r²SCAN predicts that the (110) surface of Ca3MgAg2 (#123) (film 10.3 angstroms in thickness) has a mean distance to the nearest neighbour of 3.090 Å, a distance between the film's outermost nuclei of 7.982 Å and a shortest distance between two atoms of 2.985 Å.
r²SCAN predicts that the (010) surface of HfTaNiSi2 (#12) (film 5.7 angstroms in thickness) has a mean distance to the nearest neighbour of 2.411 Å, a distance between the film's outermost nuclei of 4.296 Å and a shortest distance between two atoms of 2.157 Å.